DFT results

At the rev-vdW-DF2 level, Hg4SeS3 (Pm) shows a formation energy per atom of -0.15 eV per atom.

At the vdW-DF-cx level, NiRh3Al8 (Pm-3m) (remark: doubtful: it includes the strain energy of another functional's geometry) shows a formation energy per atom of -0.55 eV per atom.

At the HSE06 level, Pd3Pt2Ag3 (Amm2) (remark: doubtful: it includes the strain energy of another functional's geometry) shows a formation energy per atom of -0.08 eV per atom.

According to r²SCAN+SOC, Zr4Ag3 (I4/mmm) (remark: doubtful: it includes the strain energy of another functional's geometry) has a formation energy per atom of -0.11 eV per atom.

At the PBEsol+D3(BJ) level, SnGe2Se6 (C2/c) (remark: doubtful: it includes the strain energy of another functional's geometry) shows a formation energy per atom of -0.09 eV per atom.

At the rev-vdW-DF2 level, HfPdSi (P-62m) (remark: doubtful: it includes the strain energy of another functional's geometry) shows a formation energy per atom of -0.93 eV per atom.

At the HSE06 level, IrRhNi2Al4 (P4/mmm) (remark: doubtful: it includes the strain energy of another functional's geometry) shows a formation energy per atom of -0.97 eV per atom.

According to optB88-vdW, TiMo2NbSe8 (Pmm2) (remark: doubtful: it includes the strain energy of another functional's geometry) has a formation energy per atom of -0.81 eV per atom.

At the GAM level, LaScNi2Sn2 (P-3m1) shows a formation energy per atom of -0.50 eV per atom.

According to r²SCAN, Mo4BSi (P4/mcc) has a formation energy per atom of -0.30 eV per atom.

According to r²SCAN+rVV10, MgSc2GeO6 (R3) (remark: doubtful: it includes the strain energy of another functional's geometry) has a formation energy per atom of -3.15 eV per atom.

At the GGA-PBEsol level, ordered WRu3Si0.5Ge1.5 (I4mm) shows a formation energy per atom of -0.26 eV per atom.

At the LDA level, La2MnReIn10 (I4/mmm) (remark: doubtful: it includes the strain energy of another functional's geometry) shows a formation energy per atom of -0.18 eV per atom.

At the r²SCAN+rVV10 level, ordered Mo0.5W0.5Si3C4 (Amm2) (remark: doubtful: it includes the strain energy of another functional's geometry) shows a formation energy per atom of 0.17 eV per atom.

At the BLYP level, HfNi3Zn2 (P-3m1) (remark: doubtful: it includes the strain energy of another functional's geometry) shows a formation energy per atom of -0.35 eV per atom.

At the HSE06 level, MgGa2HfO6 (R3) shows a formation energy per atom of -2.63 eV per atom.